Crystal  Symmetry  Method  Softest optical mode frequency at q = 0 (negative if unstable) [1/cm]
TiRuNi₂Ge₂  P4mm  PET-OMat-S (machine-learned potential)  98.11